## amorphous HfO2 with 6.7 OH per nm², HfCl4 adsorbed on a full inhibitor layer of 1,2-ethanedithiol (bound by ethanedithiol + OH* → C2H5S2* + H2O; 3.3 per nm²), less one molecule per cell,, 1.19 nm² cell, gas at 10 Pa
transition-state theory on ωB97M-V//r²SCAN+rVV10 results
remark: not checked against measurements; one patch of a glass that a learned potential made; with estimated vibrations
log10 of the equilibrium fractional coverage by the intact molecule, ignoring reactions (250 °C): 0.0